DFT results

PET-OMat-S (machine-learned potential) gives a neutral Al vacancy in AlAg3 (Pm-3m) (32-atom cell, Al-rich) a formation energy of 0.75 eV. DFT-PBE gives Cu_{Rh}⁰ in delafossite CuRhO2 (28 atoms per supercell, pure elements as reference) a formation energy of 0.31 eV. DFT (r2SCAN) predicts that a neutral C interstitial in Hf (Fm-3m) (27-atom cell, from the pure elements) (remark: doubtful: it includes the strain energy of another functional's geometry) has a formation energy of -2.38 eV. DFT (r2SCAN) gives v_{Ti}⁰ in rutile (TiO2) (24-atom simulation cell, O-rich chemical potentials) (remark: doubtful) a formation energy of 5.85 eV. DFT-PBEsol gives v_{Si}⁰ (site 2 of 3) in ordered PtNi3Ge0.5Si1.5 (Pm, No. 6) (24 atoms per supercell, pure elements as reference) a formation energy of 2.43 eV. DFT (r2SCAN) gives v_{Se}⁰ (next to 3 Mg and 1 Zn) in ordered Mg0.5Zn0.5Se (R3m, No. 160) (28 atoms per supercell, pure elements as reference) (remark: doubtful: it includes the strain energy of another functional's geometry) a formation energy of 4.00 eV. PET-OMat-S (machine-learned potential) gives v_{Zn}⁰ in ZnSiPAs (R3m, No. 160) (28 atoms per supercell, pure elements as reference) a formation energy of 2.46 eV. DFT-PBE predicts that v_{Pt}⁰ in L12 YPt3 (32-atom simulation cell, Pt-rich chemical potentials) (remark: doubtful: it includes the strain energy of another functional's geometry) has a formation energy of 1.44 eV.